Computed values

When neptunium (Np) (P4/nmm) ((001) in-plane biaxial strain of +1.2%) is calculated with WC, the density of electronic states g(E) within roughly 0.2 eV on either side of the Fermi level is 2.311 states/eV per atom and the Fermi-surface average of vF is 1.979 10⁵ m/s.